PBEsol gives a (100)-oriented TaCo2Al5 surface (space group I4/mmm, #139) (7.8 Å thick layer) a specific surface energy of 2.33 J m⁻².
PBEsol gives the Cd_Ga defect (site 7 of 7) in Ti5Ga11 (space group P4mm, #99) (with 4.55% cadmium) a D(E) averaged from about 0.4 eV below to about 0.4 eV above EF of 0.421 states/eV per atom.
r2SCAN0 predicts that the Zn_Cu defect in HCuOF (space group P21/c, #14) (1 of 8 replaced) has a calculated largest gap near EF of 5.740 eV, a calculated electronic gap between occupied and empty levels of 5.740 eV, a net μ_spin per cell of 1 μ_B and a largest on-site spin moment of 0.814 μ_B.
PET-MAD-S 1.6 (machine-learned potential) predicts that CsAlTe2 (space group C2/c, #15) has a bulk elastic modulus of 12 GPa.